First-principles data

| formula | space group | system | method | result |
|---|---|---|---|---|
| Zr2W3TiC6 | P4mm | +2% biaxial strain in the (100) plane, other dimensions held | r2SCAN | average nearest-neighbor distance ⟨dNN⟩ 2.204 Å; shortest center-to-vertex distance in the Zr coordination polyhedron 2.261 Å; d_max from Zr to its first coordination shell 2.349 Å |
| ordered BaIn2.5Al1.5 | P-4m2 | +1.5% biaxial strain in the (001) plane, other dimensions held | r2SCAN | average nearest-neighbor distance ⟨dNN⟩ 3.010 Å; shortest center-to-vertex distance in the Al coordination polyhedron 2.750 Å; d_max from Al to its first coordination shell 2.833 Å |
| TiMoN2 | P6_3/mmc | +2.25% shear strain between [1-100] and [0001] | r2SCAN | average nearest-neighbor distance ⟨dNN⟩ 2.137 Å; shortest center-to-vertex distance in the N coordination polyhedron 2.132 Å; d_max from N to its first coordination shell 2.194 Å |
| anatase TiO2 | I41/amd | +0.75% shear strain between [001] and [110] | HSE06 | average nearest-neighbor distance ⟨dNN⟩ 1.928 Å; shortest center-to-vertex distance in the Ti coordination polyhedron 1.928 Å; d_max from Ti to its first coordination shell 1.980 Å |
| SnSi5 | P2/c | on the lattice of GeSi5 | r2SCAN | average nearest-neighbor distance ⟨dNN⟩ 2.336 Å; mean distance between the tin site and the 4 closest atoms 2.497 Å |
| Ti2ZrGeO8 | I-42m | on the lattice of Hf2ZrGeO8 | r2SCAN | average nearest-neighbor distance ⟨dNN⟩ 1.904 Å; mean distance between the titanium site and the 4 closest atoms 1.961 Å |
| CaMg2Ge2 | I4/mmm | on the lattice of BaMg2Ge2 | PBEsol | average nearest-neighbor distance ⟨dNN⟩ 2.833 Å; mean distance between the calcium site and the 16 closest atoms 3.580 Å |
| Hf2VNiSi4 | Pmm2 | on the lattice of Hf2TiNiSi4 | r2SCAN | average nearest-neighbor distance ⟨dNN⟩ 2.466 Å; mean distance between the vanadium site and the 12 closest atoms 2.786 Å |
| ordered Zr1.5Ti0.5CGa | P3m1 | on the lattice of Zr3TiC2Sn2 | r2SCAN | average nearest-neighbor distance ⟨dNN⟩ 2.461 Å; mean distance between the gallium site and the 12 closest atoms 3.190 Å |
| PbZnTe2 | Amm2 | on the lattice of PbCdTe2 | r²SCAN+rVV10 | average nearest-neighbor distance ⟨dNN⟩ 2.838 Å; mean distance between the zinc site and the 5 closest atoms 3.061 Å |
| ordered Ba0.5Ca0.5ZrO3 | P4/mmm | on the lattice of BaCaTi2O6 | r2SCAN | average nearest-neighbor distance ⟨dNN⟩ 2.123 Å; mean distance between the zirconium site and the 6 closest atoms 1.965 Å |
| PdF2-type CoF2 | - | spins up-up-down-down | PBEsol | average nearest-neighbor distance ⟨dNN⟩ 2.030 Å |
| HfS3 | P21/m | +3% uniaxial strain along [100], other dimensions held | HSE06+D3 | average nearest-neighbor distance ⟨dNN⟩ 2.310 Å; shortest center-to-vertex distance in the S coordination polyhedron 2.057 Å; d_max from S to its first coordination shell 2.756 Å |
| Co5GaC2 | Immm | +1% biaxial strain in the (001) plane, other dimensions held | PBEsol | average nearest-neighbor distance ⟨dNN⟩ 2.019 Å; shortest center-to-vertex distance in the C coordination polyhedron 1.919 Å; d_max from C to its first coordination shell 2.138 Å |
| Ti5Co4Ag | P4/mmm | +1.5% uniaxial strain along [110], other dimensions held | PBEsol | average nearest-neighbor distance ⟨dNN⟩ 2.562 Å; shortest center-to-vertex distance in the Ag coordination polyhedron 2.880 Å; d_max from Ag to its first coordination shell 2.915 Å |
| Ce3LuTe2SeS | Pm | on the lattice of La3LuTe2SeS | PBEsol | average nearest-neighbor distance ⟨dNN⟩ 2.892 Å; mean distance between the cerium site and the 6 closest atoms 3.058 Å |